Formula & Symmetry & System & Method & Remark & Result \\
\hline
ZrSrTeO$_{6}$ & P312, No. 149 & Hf$_\text{Zr}$, site fraction 1/6 & AK13 & - & computed widest band gap in the vicinity of the Fermi level 3.881 eV; computed electronic gap between occupied and empty levels 3.881 eV \\
In$_{7}$As$_{5}$Sb$_{2}$ & Immm, No. 71 & neutral V$_\text{In}$ (site 2 of 4), 28-site supercell, all Δμ = 0 relative to the elemental phases & PET-OMat-S (machine-learned potential) & - & formation energy 1.36 eV \\
SrPtWO6 & P312 & (11-20) surface, 5.2 Å film & SCAN+rVV10 & doubtful: a missing or small moment may come from starting with too little spin, or none & VBM depth below vacuum 6.01 eV \\
disilicon carbide & I$\bar{4}$m2, No. 119 & neutral V$_\text{Si}$ (next to 2 C), 54-atom supercell & hybrid DFT (HSE06) & - & DOS within ~0.4 eV of E$_{F}$ 0.089 states/eV per atom \\
Pd$_{25}$Ge$_{9}$ & P$\bar{3}$, No. 147 & Sb$_\text{Ge}$ (8-fold site), site fraction 1/9 & DFT (r2SCAN) & - & lattice parameter a 7.423 angstrom; lattice parameter c 10.75 angstrom; doped-site bond distance d$_{avg}$, averaged over the 8 nearest neighbours 2.636 angstrom; atomic volume change ΔΩ/Ω$_{0}$ 1.441 % \\
alpha-cristobalite beryllium fluoride (001) & P4$_{1}$2$_{1}$2, No. 92 & film thickness 9.9 Å & HSE12 & doubtful: it includes the strain energy of another functional's geometry & surface energy per unit area 0.73 J/m2 \\
Zr$_{3}$SiGe$_{2}$ & C2/c, No. 15 & - & PET-OMAD-S (machine-learned potential) & - & transverse sound velocity v$_{t}$ of the polycrystalline aggregate 3.321 km s⁻¹; Θ$_{D}$ (elastic) 419.3 K \\
ordered AgInS$_{1.5}$Te$_{0.5}$ & C2, No. 5 & As$_\text{S}$ (site 2 of 2), site fraction 1/12 & hybrid DFT (HSE06) & - & substitution energy E$_{sub}$ 1.62 eV \\